Calculated properties

| crystal | system | theory | remark | E$_{seg}$ (best site, relative to the matching site in bulk CuAl$_{2}$, negative if bound) [eV] |
|---|---|---|---|---|
| S substituting for Cu at the (211) twin boundary in θ-CuAl2 | 1.36 solute atoms per nm² | DFT (r2SCAN) | not checked against measurements; may include another fault beside the boundary | -0.89 |